{"formula": "bare iridium (111) substrate", "case": "band of the rock of CH3 bonded to Si (the highest in wavenumber of 3 such; one mode per cell) at the reacting site after the step SiMe3* → SiMe2* + Me* (earlier: SiMe3(NMe2) dissociates at its bond to NMe2), cell area 1.0 nm²", "xc": "r2SCAN+rVV10", "remark": "such values missed their lab check in r2SCAN+rVV10; the product may have lower forms", "harmonic vibrational frequency [cm-1]": 850, "ω_harm (D in place of H) [cm-1]": 697}
{"formula": "OH-terminated amorphous InGaZnO4 (6.9 OH nm⁻²)", "case": "band of the bend of OH bonded to Ga and In (the lower in wavenumber of 2 such; one mode per cell) at the reacting site before the step O-H* + O-SiMe2(NMe2)* → (O)2SiMe2* + HNMe2 (earlier: SiMe2(NMe2)2 binds at O-H and loses NMe2 as HNMe2), cell area 1.2 nm²", "xc": "rev-vdW-DF2", "remark": "such values missed their lab check in r2SCAN+rVV10; one small patch, and a learned potential made the glass", "harmonic vibrational frequency [cm-1]": 987}
{"formula": "wurtzite GaN", "sg": "P63mc", "case": "complex formed by an iron-on-gallium substitution and a lithium-on-gallium substitution, charge -2, Cs symmetry, local vibrational mode: the 2nd highest of 9, mostly of atoms other than the defect's Li", "xc": "RPBE at r2SCAN's lattice", "remark": "may lie within the host's longitudinal optical band", "harmonic frequency [cm-1]": 730}
{"formula": "(0001) face of beta-Si3N4 carrying 6.0 NH2 sites and 6.0 NH sites per nm²", "case": "band of the rock of CH3 bonded to N (mixed with the antisymmetric N-C stretch of CH3 bonded to N; the 2nd highest in wavenumber of 3 such; 2 modes per cell) at the reacting site after the step N-H* + HfCp(NMe2)3 → N-Hf(C5H5)(NMe2)2* + HNMe2, cell area 1.5 nm²", "xc": "r2SCAN+rVV10", "remark": "such values missed their lab check in r2SCAN+rVV10; the product may have lower forms", "harmonic band position averaged over modes with intensities as weights [cm-1]": 1155, "ω_harm (D in place of H) [cm-1]": 927}
{"formula": "bixbyite In2O3", "sg": "Ia-3", "case": "complex formed by a silicon-on-indium substitution and a vacant indium site, charge -2, C1 symmetry, local vibrational mode: the 2nd highest of 4", "xc": "PBEsol at r2SCAN's lattice", "remark": "its lab check passed, but had no case like this", "harmonic frequency [cm-1]": 810}
{"formula": "bare Pt(111)", "case": "band of the antisymmetric Ru-O stretch of O bonded to Pt and Ru (one mode per cell) at the reacting site after the step RuO4 → RuO3* + O*, 1.1 nm² cell", "xc": "rev-vdW-DF2", "remark": "such values missed their lab check in r2SCAN+rVV10; the product may have lower forms", "harmonic vibrational frequency [cm-1]": 700}
{"formula": "alpha-cristobalite SiO2 (101) surface carrying 4.9 × 10¹⁴ single silanols/cm²", "case": "band of the rock of CH3 bonded to Si (mixed with the antisymmetric Si-C stretch of CH3 bonded to Si; the 3rd highest in wavenumber of 3 such; 2 modes per cell) at the reacting site before the step O-SiMe3* + SiCl4 → O-SiCl3* + SiMe3Cl (earlier: SiMe3(NMe2) binds at O-H and loses NMe2 as HNMe2), cell area 1.6 nm²", "xc": "r2SCAN+rVV10", "remark": "such values missed their lab check in r2SCAN+rVV10; less sure, as it couples to atoms that were held", "harmonic band position averaged over modes with intensities as weights [cm-1]": 666, "ω_harm (D in place of H) [cm-1]": 502}
{"formula": "CuAu-I ordered In0.5Ga0.5As", "case": "complex formed by a sulfur-on-arsenic substitution and interstitial hydrogen, In and Ga in alternate (001) planes (the real alloy is mostly random), charge 0, Cs symmetry, local vibrational mode: the highest of 5, mainly a stretch of Ga-H", "xc": "RPBE at r2SCAN's lattice", "harmonic wavenumber for a supercell of 64 lattice sites with single-k-point sampling [cm-1]": 1599}
{"formula": "bare Al(111)", "case": "band of the symmetric C-H stretch of CH3 bonded to N (2 modes per cell) at the reacting site before the step SiMe3* → SiMe2* + Me* (earlier: SiMe3(NMe2) dissociates at its bond to NMe2), 1.1 nm² cell", "xc": "PBEsol", "remark": "such values missed their lab check in r2SCAN+rVV10", "harmonic band position averaged over modes with intensities as weights [cm-1]": 2883}
{"formula": "bare Ru(0001)", "case": "band of the symmetric Ru-C stretch of CH3 bonded to three Ru (one mode per cell) at the reacting site after the step InMe3 → InMe2* + Me*, 1.0 nm² cell", "xc": "rev-vdW-DF2", "remark": "such values missed their lab check in r2SCAN+rVV10; the product may have lower forms", "harmonic vibrational frequency [cm-1]": 381}
{"formula": "zinc-blende InP", "sg": "F-43m", "case": "Cd on In's site next to P on In's site, charge +1, Cs symmetry, local vibrational mode: the 5th highest of 9 found about its light atoms, mostly of atoms other than the defect's P, in a phonon gap", "xc": "r2SCAN", "remark": "its lab check passed, but had no case like this; further local modes may be missing", "harmonic frequency [cm-1]": 258}
{"formula": "fully passivated Si(100)-2×1 with one OH on each dimer atom along one side of the row and one H on each along the other", "case": "band of the antisymmetric Mo-O stretch of O bonded to Mo (one mode per cell) at the reacting site before the step O-H* + O-MoO2Cl* → (O)2MoO2* + HCl (earlier: MoO2Cl2 binds at O-H and loses Cl as HCl), cell area 1.2 nm²", "xc": "rev-vdW-DF2", "harmonic vibrational frequency [cm-1]": 930}
{"formula": "4H-SiC(0001), with one H on each top Si atom", "case": "band of the bend of SiH bonded to three C (10 modes per cell) at the reacting site before the step Si-H* + Hf(NMe2)4 → Si-Hf(NMe2)3* + HNMe2, 1.0 nm² cell", "xc": "r2SCAN+rVV10", "harmonic band position averaged over modes with intensities as weights [cm-1]": 783, "ω_harm (D in place of H) [cm-1]": 582}
{"formula": "diamond-cubic Ge", "sg": "Fd-3m", "case": "phosphorus–vacancy pair, at the measured lattice, charge -3, C3v symmetry, local vibrational mode: the only one, 2-fold degenerate", "xc": "PBEsol", "harmonic wavenumber for a supercell of 64 lattice sites with single-k-point sampling [cm-1]": 326}
{"formula": "zinc-blende CdTe", "sg": "F-43m", "case": "As on Te's site next to P on Te's site, charge +1, Cs symmetry, local vibrational mode: the highest of 4, mainly a stretch of As-P", "xc": "r2SCAN", "harmonic frequency [cm-1]": 360, "harmonic wavenumber for a supercell of 64 lattice sites with single-k-point sampling [cm-1]": 367}
{"formula": "cubic AlAs", "case": "complex formed by an oxygen-on-arsenic substitution and a vacant aluminum site, charge -2, C3v symmetry, local vibrational mode: the 3rd highest of 4, in a phonon gap", "xc": "PBEsol at r2SCAN's lattice", "remark": "its lab check passed, but had no case like this", "harmonic wavenumber for a supercell of 64 lattice sites with single-k-point sampling [cm-1]": 258}